Calculated properties

1. dissociation of adsorbed Al(CH₃) into Al* and CH₃* on Al/Sc-terminated Al₃Sc(111): rev-vdW-DF2 (remark: a stray imaginary mode, so a lower structure may lie near) Al–C distance in the transition state, breaking bond 3.01 Å, abs(ν_imag) at the TS, rigid slab 130 1/cm, Bader charge on the adsorbate in the transition state (net) -0.41 e, zero-point energy correction to the forward activation energy -0.09 eV
2. dissociation of adsorbed Ti(NH)F into adsorbed TiNF and H on the N/Ti-terminated TiN(100) surface: harmonic transition-state theory on r2SCAN+rVV10//rev-vdW-DF2 (remark: the same calculation in rev-vdW-DF2 missed its lab check on barriers; the barrier may be too low, as DFT didn't follow the whole path) decadic logarithm of the forward rate coefficient in s⁻¹ at 200 °C 2.9, decadic logarithm of the forward rate coefficient in s⁻¹ at 300 °C 4.6, decadic logarithm of the forward rate coefficient in s⁻¹ at 400 °C 5.8, log10 kb (s⁻¹ per site, unit coverages) at 300 °C 11.6
3. underdense amorphous InGaZnO₄ of density 4.75 g/cm³, O atom (bonded to 2 In and 2 Zn; 3.93 Å from the defect) at interstitial H (charge +1; as a hydroxyl; nearest metals Zn at 2.5 Å, Ga at 2.6 Å, Zn at 2.6 Å, In at 2.6 Å and In at 2.8 Å): r²SCAN (remark: such values missed their lab check; a learned potential made the glass) oxygen-17 quadrupolar coupling C_Q 3.03 MHz, quadrupole asymmetry parameter η 0.53
4. interstitial O atom beneath the IrSi(011) surface with Si termination, axes b < a < c, 1.3 O atoms/nm², most stable site up to 2.15 Å deep: rev-vdW-DF2 frozen-host frequency of the lowest-lying of the three vibrational modes of the oxygen atom 271 1/cm, wavenumber ν̃ of the second highest of three localised oxygen vibrations in a static lattice 608 1/cm, frequency ν of the stiffest of the three localized O modes with the host held fixed 710 1/cm
5. gaseous Co(CO)(NO)(CNMe), name: carbonyl(methyl isocyanide)(nitrosyl)cobalt: r2SCAN-D4//ωB97X-D3(BJ) (remark: not checked against measurements; the double hybrid and the other functionals disagree) adiabatic electron affinity (AEA) 1.50 eV
6. polar orthorhombic (Pca21) ZrO2 with Sr on 3.12% of the cation sites and compensating vacancies on 1.56% of the O sites, (111) film at +1% biaxial strain, one quasi-random Zr31SrO63 cell, uniform polarization reversal through the tetragonal structure: DFT-LDA (remark: the same calculation in r2SCAN+rVV10 missed its lab check; real films switch at far lower fields) Ec,int from the path's maximum slope, forward direction 7.0 MV/cm, intrinsic Ec from the steepest slope of the path (backward) 6.0 MV/cm
7. gaseous B(CF3), name: (trifluoromethyl)boron: ωB97M-V//ωB97X-D3(BJ) 2S+1 (ground state) 1
8. gas-phase dissociation SnMeBr2 → SnBr2 + CH3: PBE0-D3(BJ)//ωB97X-D3(BJ) (remark: not checked against measurements) dissociation energy at 0 K 1.03 eV
9. cubic boron phosphide, Na interstitial (Naᵢ), 1×10²⁰ cm⁻³ of defects in the +1 charge state, neglecting phonon-carrier scattering: PBEsol (partly with r2SCAN force constants) + T-matrix and Boltzmann transport (remark: the same calculation in r2SCAN missed its lab check on dopants that give free carriers) thermal conductivity (lattice part, 200 K) 406 W m⁻¹ K⁻¹, thermal conductivity (lattice part, 400 K) 182 W m⁻¹ K⁻¹, thermal conductivity (lattice part, 600 K) 127 W m⁻¹ K⁻¹
10. reaction Al(N(CH3)2)(EtCp)* → Al(N(CH3)2)* + (EtCp)* on Al/Ni-terminated NiAl(110): RPBE//rev-vdW-DF2 (remark: no saddle, as the path falls straight to the products) E_max(proposed path) − E(adsorbed reactant) 1.28 eV
11. InP (indium phosphide), Mo at the In position (Mo_In), defect charge +1, spin moment 2 μB, concentration 1·10²⁰ cm⁻³, neglecting scattering by free electrons and holes: r2SCAN + T-matrix and Boltzmann transport (remark: this method missed its lab check on dopants that give free carriers; the defect's scattering is probably a little low; leaves out scattering by the defect's spin or reorientation) ⟨τph-def⁻¹⟩ at 0.5 THz (IFC perturbation only) 0.0093 ns⁻¹, ⟨τph-def⁻¹⟩ at 1 THz (IFC perturbation only) 0.36 ns⁻¹, ⟨τph-def⁻¹⟩ at 1.5 THz (IFC perturbation only) 5.3 ns⁻¹, ⟨τph-def⁻¹⟩ at 2 THz (IFC perturbation only) 26 ns⁻¹, ⟨τph-def⁻¹⟩ at 3 THz (IFC perturbation only) 30 ns⁻¹
12. gas-phase dissociative ionization e⁻ + GeMe3(OiPr) → GeMe2(OiPr) + CH3⁺ + 2 e⁻: r2SCAN-D4//ωB97X-D3(BJ) (remark: not checked against measurements) thermodynamic threshold (T = 0 K) 13.26 eV
13. gas-phase reaction ZrF3Cl → ZrF2Cl + F: ωB97M-V//PBE0-D3(BJ) (remark: not checked against measurements) BDE at 298 K 643.6 kJ/mol, reaction Gibbs energy, ΔrG, at T = 298 K and p = 1 bar 600 kJ/mol, reaction Gibbs energy, ΔrG, at T = 500 K and p = 1 bar 571 kJ/mol, reaction Gibbs energy, ΔrG, at T = 700 K and p = 1 bar 543 kJ/mol
14. H2O adsorbed on bare bixbyite Y2O3(111), coverage 0.52 per nm², reacted: split into OH (on Y) and H (on O), 1 O-H bond opened: rev-vdW-DF2//r2SCAN+rVV10 (remark: other products may be lower) reactive adsorption energy relative to the gas-phase molecule (negative = exothermic) -2.24 eV
15. β-phase ZrF₄(1̄11), reaction Zr* + F* + HI(g) → ZrI* + HF(g) at a top Zr atom (originally bonded to 6 F), 1.80 nm^2 surface supercell: ωB97M-V//r2SCAN+rVV10 (remark: not checked against measurements) reaction energy ΔE for taking up the ligand 0.47 eV
16. Mg-decorated Σ9 (114)[11̄0] symmetric tilt grain boundary in bcc Mo, sitting substitutionally on Mo positions, solute excess counted as 4.75 solute atoms per nm²: LAK + Landauer transport (remark: the same calculation in r2SCAN missed its lab check on pure metals' clean boundaries; may not be converged) additional specific resistance due to the solute 0.253 fΩ m², ASR (area-specific resistance) 1.21 fΩ m², 1 − T̄ (T̄ = mean electron transmission probability) 58.9 %, Landauer–Büttiker conductance per unit area 0.4864 ×10¹⁵ S/m²
17. polar o-phase (Pca21) Hf₀.₂₅Zr₀.₇₅O₂ containing uncompensated O vacancies at a site concentration of 3.12%, stress-free boundary conditions, one quasirandom Zr₂₄Hf₈O₆₂ simulation cell, whole-cell polarization switching that swaps polar and spacer layers: r²SCAN (remark: not checked against measurements; an electronic state is unsure) energy of the polarization-reversed state with respect to the starting state, for a fixed dopant arrangement 14.1 meV per formula unit
18. amorphous Si3N4 with 4.3 NH2 and 4.3 NH per nm², reaction HfI4 → HfI3* + I*, 1.16 nm² cell: HSE06-D3(BJ)//r2SCAN+rVV10 (remark: r2SCAN+rVV10 missed its lab check on barriers; includes a surface proton's move; its edge-sharing tetrahedra may be unusually reactive; one patch of a glass that a learned potential made; the saddle may be that of another motion; the slab has a lower form) surface reaction barrier starting from the adsorbed state 1.94 eV
19. gas-phase reaction Zn(NMe2)2 → Zn(NMe2) + NMe2: a collision-limit estimate on r2SCAN-D4//PBE0-D3(BJ) (remark: not checked against measurements) log10 of an upper bound on the high-pressure rate constant in s⁻¹ at 200 °C -8.9, log10 of an upper bound on the high-pressure rate constant in s⁻¹ at 300 °C -3.8, log10 of an upper bound on the high-pressure rate constant in s⁻¹ at 400 °C -0.2
20. W_Ru substitutional defect in amorphous Ru₇₀Ta₃₀, sample mean, one value per site: r²SCAN (remark: this method missed its lab check; a learned potential made the glass; some hops don't start from their lowest state; sites were chosen for an easy hop of the host's atom) vacancy-hop activation energy relative to Ru self-diffusion (migration barrier difference minus binding energy) -0.27 eV
21. Ti_W substitutional defect in amorphous WSi₂, sample mean, one value per site: r²SCAN (remark: a learned potential made the glass) net atomic charge of Ti from Bader analysis 1.25 e, V_Bader(Ti) 9.5 Å3, Ti magnetic moment 0.0 μB, d_min(Ti–X), X = any neighbouring atom 2.47 Å
22. o-hafnium oxide [#29], F-H pair (F_O–Hᵢ), lowest-energy configuration for each charge state: r²SCAN (remark: not checked against measurements) relaxation volume in charge state 0 2.8 Å3, dE_f/dε for biaxial strain in the (001) plane, tension positive, q = 0 -10 meV/%, dE_f/dε (uniaxial stress ∥ [100], tensile ε > 0, q = 0) 11 meV/%
23. gas-phase reaction SbH2Et → SbH3 + C2H4: PBE0-D3(BJ) (remark: not checked against measurements) reaction enthalpy at 298 K 115.0 kJ/mol, reaction entropy at a temperature of 298 K and a pressure of 1 bar 137 J/(mol K)
24. diamond cubic Si [Fd-3m], Pt on Si's site next to interstitial Na, net spin 0 μB at charge +1 and 1 μB at charge 0: r²SCAN (remark: the spin is unsure) ΔQ in the one-dimensional configuration coordinate diagram (+1/0) 2.03 amu^½ Å, largest shift in atomic position between the relaxed +1 and 0 charge states 0.13 Å
25. OC(O)CC(O)CF₂O* dissociation to CF₂C(O)CC(O)O* + O* at the (111) surface of copper: rev-vdW-DF2 (remark: this method missed its lab check) activation barrier relative to the adsorbed reactant 1.34 eV
26. Co [P63/mmc], W on Co's site at the basal ⟨a⟩ edge dislocation, Burgers vector 1/3⟨11-20⟩, line along ⟨1-100⟩, glide plane (0001), one defect per 8.7 Å of line: r2SCAN on RPBE geometries (remark: this method missed its lab check in other metals; this method wrongly puts fcc cobalt below hcp) defect–dislocation interaction energy, with attraction counted as positive 0.17 eV
27. 1T-hafnium disulfide [#164], Si interstitial (Siᵢ): r2SCAN+rVV10 (remark: the guest may have taken a host atom's site) QTAIM charge of the Si atom with the defect in the +4 charge state 2.62 e, QTAIM charge of the Si atom with the defect in the +2 charge state 1.62 e
28. CH₃ adsorbate on the clean (111) surface of rhodium, undissociated, 1.01 molecules/nm²: r2SCAN+rVV10 (remark: this method missed its lab check) adsorption energy (negative if bound) -2.11 eV
29. clean W(110), surface W atom (bonded to 10 W, and to Cl of the adsorbate; level with the adsorbate-free surface's top heavy atom; one of 3 alike) beside adsorbed atomic Cl, adsorbed at a surface density of 0.88 × 10¹⁴ per cm²: r2SCAN+rVV10 lower end of the W–W bond-length range 2.69 Å, d_max(W–W) 3.20 Å, r(W_surf–Cl_ads) 2.58 Å
30. F-43m InAs containing 6.6×10²⁰ cm⁻³ of Se_As defects (3.7% of As sites), ordered doping with neutral centers, lattice parameters constrained to undoped r2SCAN+rVV10 values, excluding spin-orbit coupling: TASK on r2SCAN geometries (remark: the same calculation in HSE06 missed its lab check) calculated Δ(EC − EV) of the pristine host with the same density n of jellium-compensated electrons -0.023 eV
31. otherwise clean (110)-oriented GaAs surface, reaction AsH3(g) + CH3* → AsH2* + CH4(g) (exchange with a surface group; the molecule's H atom bonds to the surface group's C atom, and the rest of the molecule stays on the surface) at a surface Ga atom, with an H-terminated As neighbour, 1.35 nm² supercell: ωB97M-V//r2SCAN+rVV10 (remark: not checked against measurements) reactant adsorption energy (negative if bound) -0.75 eV, reaction energy with both reactants and products at infinite separation -0.50 eV, energy change from separated reactants to products still adsorbed on the surface -0.75 eV, ΔE_des of the gaseous product 0.25 eV
32. the reaction chain-C6* → 2 CCC* on Si-terminated CoSi2(111), chain-C6: a chain of bare carbon atoms: rev-vdW-DF2 (remark: this method missed its lab check; the surface itself rearranges; a much lower path may exist) activation barrier relative to the adsorbed reactant 2.19 eV